{"formula": "Ta2CAs", "sg": "R3m", "xc": "PBEsol", "remark": "without LO-TO splitting", "highest phonon wavenumber at q = 0 (without LO–TO splitting) [cm^-1]": 629}